DFT results

We ran r2SCAN meta-GGA on Ag substituting for Ni in Pt2NiZn (P4/mmm) (1 in 8) and found that its density of states within about 0.4 eV of the Fermi level is 0.624 states/eV per atom, its spin polarisation near the Fermi level is -42.04 %, its net spin moment of the cell is 8.934 μB and its largest spin moment on one atom is 0.960 μB.
When a (0 0 1) slab of Pt5Pd4 (Immm, orthorhombic) (17.5-Å-thick slab) is calculated with r2SCAN meta-GGA, the work function is 5.48 eV.
We ran DFT (PBEsol) on the (111) surface of L12 Fe3Ni (Pm-3m) (4.0 Å film) and found that its mean distance to the nearest neighbour is 2.457 Å, its distance between the film's outermost nuclei is 2.119 Å and its shortest distance between two atoms is 2.455 Å.
When a neutral Pd-on-Ge antisite in Pd2Ge (I4/mmm) (24-atom cell, Pd-rich) is calculated with r2SCAN meta-GGA, the defect formation energy is 0.61 eV.
We ran HSE06 hybrid DFT on a neutral carbon monovacancy in Cs2LiCoC6N6 (Fm-3m, cubic) (relative to the pure elements, supercell of 32 atoms) and found that its defect formation energy is 2.83 eV.
When the (001) surface of Ca2ScO3 (Immm) (14.8 Å film) is calculated with DFT (PBEsol), the calculated band gap is 0.00 eV.
We ran optPBE-vdW on a neutral O vacancy (site 2 of 3) in Y2ZrO5 (C2/c) (32-atom cell, from the pure elements) (remark: doubtful: it includes the strain energy of another functional's geometry) and found that its defect formation energy is 6.99 eV.
When a neutral titanium-on-tantalum antisite (site 3 of 3) in Ta3TiC3Si (Cm, monoclinic) (24-atom host supercell) is calculated with HSE06 hybrid DFT, the density of states within about 0.4 eV of the Fermi level is 0.248 states/eV per atom.
When Rb2MnHgCl6 (R-3) is calculated with DFT-LDA (remark: not the ground state), the largest spin moment on one atom is 4.670 μB.
When a neutral O vacancy (next to 1 Mn and 1 Ta) in Ba4MnTaO8 (Cmmm) (28-atom cell) is calculated with mBEEF, the calculated widest gap near the Fermi level is 0.561 eV and the calculated gap between filled and empty levels is 0.000 eV.
We ran r2SCAN meta-GGA on the (101) surface of Ti4Ru5Ge (P4/mmm) (9.0 Å film) and found that its density of states within about 0.2 eV of the Fermi level is 0.401 states/eV per atom.
We ran PBEsol+DMFT on a manganese-for-scandium substitution in ScAl2Si2 (P-3m1, trigonal) (dopant: Mn, 11.1%) and found that its largest lasting moment of a d shell in the paramagnet is 3.627 μB and its largest instantaneous moment of a d shell is 3.744 μB.